First-principles data

compound, system, method, remark, result
the reaction H2O* → OH* + H* on Si-terminated tetragonal WSi2(112) precovered with 14.5 O per nm², 1.24 nm² cell, rev-vdW-DF2, "this method missed its lab check on clean surfaces' barriers; the layer has a lower arrangement that the search missed; the surface itself rearranges; the layer rearranges into a higher form than its reference, and a lower one may exist; may include a further rebuilding of the surface; any barrier to entering the layer is left out; only an estimate, as no saddle converged", E_TS − E(gas-phase reactant) 0.14 eV
amorphous HfO2 on amorphous InGaZn4O7, Zn atom (bonded to 1 H at 1.84 Å and 4 O at 2.01 to 2.18 Å; bonded to the added H; 0.2 Å into the amorphous InGaZn4O7 from the interface) at an O vacancy with added 2 H (charge +2; 1.4 Å into the amorphous InGaZn4O7 from the interface) in a stack, HSE06, one small model of the interface; includes a wider rearrangement of the stack; atoms move off their sites, ground-state IAO charge of Zn 1.53 e
structurally reorganized variant of NH₂- and NH-bearing amorphous Si₃N₄, "recoil ejection of N from the surface, N sitting 2.80 Å below the top atom, 3-fold coordinated to substrate Si, one run after a 11.79 eV kick straight out along the normal, lateral cell area 1.16 nm², 0 K", r2SCAN molecular dynamics, a learned potential made the glass, PE gain (t = 4.35 fs) 2.12 eV; PE gain (t = 9.57 fs) 6.20 eV; PE gain (t = 17.35 fs) 9.04 eV; PE gain (t = 27.85 fs) 9.58 eV; PE gain (t = 41.35 fs) 9.74 eV; PE gain (t = 57.85 fs) 9.75 eV
"HfO₂:Nd (Pca2₁, 6.25% cation-site substitution, 1.56% of O sites vacant for charge balance)", "(111) film, +2% biaxial strain, Hf₃₀Nd₂O₆₃ SQS cell, homogeneous polarization switching with polar and spacer layers interchanged", r2SCAN+rVV10, -, anion switching displacement relative to the cations (mean) 0.458 Å; effective anion charge averaged over the switching path -1.94 e